## ZrSc3 in P-6m2
HISS+SOC results
volume: 25 Å³/atom

## ordered GaP0.6Sb0.4 in R3m
PET-MAD-S 1.6 (machine-learned potential) results
remark: without LO-TO splitting
top optical phonon: 376 cm-1

## NbIrPb in F-43m
rSCAN results
volume: 21 Å³/atom

## Ge2ZrTiO8 in Imm2, on the lattice of Hf2ZrTiO8
HISS results
calculated smallest direct gap: 3.545 eV